Computed values

[transition-state theory on r2SCAN+rVV10] single Cu adatom on the Mo(110) surface alloy with 25 at.% Ga in the outermost layer (remark: not checked against measurements; the added element's arrangement is assumed; the prefactor is assumed, and may be tenfold off): per-path rate constant for adatom exchange with a surface atom at 25 °C = 0.00011 s⁻¹, per-path rate constant for adatom exchange with a surface atom at 100 °C = 0.19 s⁻¹, per-path rate constant for adatom exchange with a surface atom at 250 °C = 900 s⁻¹, per-path rate constant for adatom exchange with a surface atom at 400 °C = 98000 s⁻¹
[transition-state theory on r2SCAN+rVV10] single Ru adatom on the Ta(110) surface alloy with 25 at.% In in the outermost layer (remark: not checked against measurements; the added element's arrangement is assumed; the prefactor is assumed, and may be tenfold off): per-path rate constant for adatom exchange with a surface atom at 25 °C = 1.6e-14 s⁻¹, per-path rate constant for adatom exchange with a surface atom at 100 °C = 3e-09 s⁻¹, per-path rate constant for adatom exchange with a surface atom at 250 °C = 0.0031 s⁻¹, per-path rate constant for adatom exchange with a surface atom at 400 °C = 6.7 s⁻¹
[transition-state theory on PBEsol] individual Rh atom on the (211) surface of W (remark: the same calculation in r2SCAN+rVV10 missed its lab check on barriers; the prefactor is assumed, and may be tenfold off): per-path rate constant for adatom exchange with a surface atom at 25 °C = 3.6e-21 s⁻¹, per-path rate constant for adatom exchange with a surface atom at 100 °C = 1.4e-14 s⁻¹, per-path rate constant for adatom exchange with a surface atom at 250 °C = 4.3e-07 s⁻¹, per-path rate constant for adatom exchange with a surface atom at 400 °C = 0.0062 s⁻¹
[transition-state theory on r2SCAN+rVV10] a single Ru adatom on Cu(100) with Ge in a quarter of its top layer (remark: not checked against measurements; the adatom is metastable, as it's lower once it enters or rearranges the surface; functionals disagree on its spin; the added element's arrangement is assumed; the prefactor is assumed, and may be tenfold off): per-path rate constant for adatom exchange with a surface atom at 25 °C = 1.1e+08 s⁻¹, per-path rate constant for adatom exchange with a surface atom at 100 °C = 9.2e+08 s⁻¹, per-path rate constant for adatom exchange with a surface atom at 250 °C = 1e+10 s⁻¹, per-path rate constant for adatom exchange with a surface atom at 400 °C = 3.8e+10 s⁻¹
[transition-state theory on r2SCAN+rVV10 with PBEsol's prefactor] individual Ru atom on the (100) surface of Pd (remark: this method missed its lab check on barriers; the slab's magnetism may be an artefact; the prefactor is assumed, and may be tenfold off): per-path rate constant for adatom exchange with a surface atom at 25 °C = 1.2 s⁻¹, per-path rate constant for adatom exchange with a surface atom at 100 °C = 390 s⁻¹, per-path rate constant for adatom exchange with a surface atom at 250 °C = 270000 s⁻¹, per-path rate constant for adatom exchange with a surface atom at 400 °C = 1e+07 s⁻¹
[transition-state theory on r2SCAN+rVV10] single W adatom on a 1-ML pseudomorphic Pt overlayer on Ru(0001) (remark: not checked against measurements; the added element's arrangement is assumed; the prefactor is assumed, and may be tenfold off): per-path rate constant for adatom exchange with a surface atom at 25 °C = 0.0016 s⁻¹, per-path rate constant for adatom exchange with a surface atom at 100 °C = 2.7 s⁻¹, per-path rate constant for adatom exchange with a surface atom at 250 °C = 14000 s⁻¹, per-path rate constant for adatom exchange with a surface atom at 400 °C = 1.7e+06 s⁻¹
[transition-state theory on PBEsol with r2SCAN+rVV10's prefactor] a single Mo adatom on Ag(100) (remark: the same calculation in r2SCAN+rVV10 missed its lab check on barriers; the prefactor is assumed, and may be tenfold off): per-path rate constant for adatom exchange with a surface atom at 25 °C = 190 s⁻¹, per-path rate constant for adatom exchange with a surface atom at 100 °C = 21000 s⁻¹, per-path rate constant for adatom exchange with a surface atom at 250 °C = 4.4e+06 s⁻¹, per-path rate constant for adatom exchange with a surface atom at 400 °C = 8.5e+07 s⁻¹
[transition-state theory on r2SCAN+rVV10 with PBEsol's prefactor] a single Pd adatom on Pt(110) (remark: this method missed its lab check on barriers; the slab's magnetism may be an artefact; the prefactor is assumed, and may be tenfold off): per-path rate constant for adatom exchange with a surface atom at 25 °C = 0.0047 s⁻¹, per-path rate constant for adatom exchange with a surface atom at 100 °C = 4.3 s⁻¹, per-path rate constant for adatom exchange with a surface atom at 250 °C = 10000 s⁻¹, per-path rate constant for adatom exchange with a surface atom at 400 °C = 750000 s⁻¹
[transition-state theory on PBEsol with r2SCAN+rVV10's prefactor] single Ir adatom on the Ir_0.75In_0.25 surface alloy on Ir(111) (alloyed in the top layer only) (remark: not checked against measurements; the added element's arrangement is assumed; the prefactor is assumed, and may be tenfold off): per-path rate constant for adatom exchange with a surface atom at 25 °C = 2.6e-09 s⁻¹, per-path rate constant for adatom exchange with a surface atom at 100 °C = 3.7e-05 s⁻¹, per-path rate constant for adatom exchange with a surface atom at 250 °C = 2.0 s⁻¹, per-path rate constant for adatom exchange with a surface atom at 400 °C = 850 s⁻¹
[transition-state theory on r2SCAN+rVV10] individual Mo atom on the (100) surface of Au (remark: this method missed its lab check on barriers; the adatom is metastable, as it's lower once it enters or rearranges the surface; functionals disagree on its spin; the prefactor is assumed, and may be tenfold off): per-path rate constant for adatom exchange with a surface atom at 25 °C = 4.7e+08 s⁻¹, per-path rate constant for adatom exchange with a surface atom at 100 °C = 2.8e+09 s⁻¹, per-path rate constant for adatom exchange with a surface atom at 250 °C = 2.1e+10 s⁻¹, per-path rate constant for adatom exchange with a surface atom at 400 °C = 6.6e+10 s⁻¹
[transition-state theory on PBEsol with r2SCAN+rVV10's prefactor] individual Pt atom on the (100) surface of Rh (remark: the same calculation in r2SCAN+rVV10 missed its lab check on barriers; the prefactor is assumed, and may be tenfold off): per-path rate constant for adatom exchange with a surface atom at 25 °C = 5.6e-10 s⁻¹, per-path rate constant for adatom exchange with a surface atom at 100 °C = 1.2e-05 s⁻¹, per-path rate constant for adatom exchange with a surface atom at 250 °C = 1.1 s⁻¹, per-path rate constant for adatom exchange with a surface atom at 400 °C = 580 s⁻¹
[transition-state theory on r2SCAN+rVV10 with RPBE's prefactor] single Mo adatom on the Co(0001) surface alloy with 25 at.% Ag in the outermost layer (remark: not checked against measurements; functionals disagree on its spin; the added element's arrangement is assumed; the prefactor is assumed, and may be tenfold off): per-path rate constant for adatom exchange with a surface atom at 25 °C = 0.00080 s⁻¹, per-path rate constant for adatom exchange with a surface atom at 100 °C = 1.3 s⁻¹, per-path rate constant for adatom exchange with a surface atom at 250 °C = 5600 s⁻¹, per-path rate constant for adatom exchange with a surface atom at 400 °C = 590000 s⁻¹
[transition-state theory on r2SCAN+rVV10] a single Ta adatom on Al(111) (remark: this method missed its lab check on barriers; a lower route may have been missed; the prefactor is assumed, and may be tenfold off): per-path rate constant for adatom exchange with a surface atom at 25 °C = 98 s⁻¹, per-path rate constant for adatom exchange with a surface atom at 100 °C = 18000 s⁻¹, per-path rate constant for adatom exchange with a surface atom at 250 °C = 7.6e+06 s⁻¹, per-path rate constant for adatom exchange with a surface atom at 400 °C = 2.3e+08 s⁻¹